OFR2 run on tetragonal Mo5Si3 [I4/mcm] finished: density of states within about 0.4 eV of the Fermi energy = 0.651 states/eV per atom
r2SCAN run on ordered Cd0.375Hg0.5Zn0.125S [Pm], Ag at the Cd position (Ag_Cd) (site 3 of 3), 1 out of 6 (remark: doubtful) finished: M_tot per cell = 0.473 μB, largest local spin magnetic moment μ_spin = 0.068 μB
PBEsol run on Nb4CrN5 [I4/m] finished: density of states within about 0.2 eV of the Fermi energy = 0.437 states/eV per atom, spin polarisation near the Fermi level = 20.70 %, Voigt–Reuss–Hill shear modulus = 117.5 GPa, isotropic Young's modulus in the Voigt–Reuss–Hill (VRH) scheme = 313.9 GPa, elastic stiffness coefficient c11 = 468.9 GPa, elastic stiffness coefficient c12 = 271.4 GPa
PBEsol run on Ba2MgIrO6 [Fm-3m], Li substituting for Mg, 1 in 4 (remark: not the ground state; doubtful) finished: unit-cell edge length a = 8.051 Å, average bond length at the dopant site (6 nearest neighbors) = 2.120 Å, relative change in volume per atom = -0.060 %
LDA run on Sc-Ti compound ScTi3 [Cmcm] (remark: doubtful: it includes the strain energy of another functional's geometry) finished: E_f = 0.08 eV atom⁻¹
PBEsol run on Fe-Pt-Pd compound Fe3Pt2Pd [P4/mmm], (101) surface plane, d_slab = 10.4 Å finished: nearest-neighbor distance averaged over all atoms = 2.560 Å, extent of the slab's atomic coordinates along the surface normal = 9.337 Å, minimum interatomic distance = 2.413 Å
r2SCAN run on Sc4BiSe3 [Pmmm], neutral Sc-on-Bi antisite, 32-atom cell finished: density of states within about 0.4 eV of the Fermi energy = 0.648 states/eV per atom
PET-OMAD-S+D3(BJ) (machine-learned potential) run on AlSiS3 [P-31m] finished: E_f = -0.95 eV atom⁻¹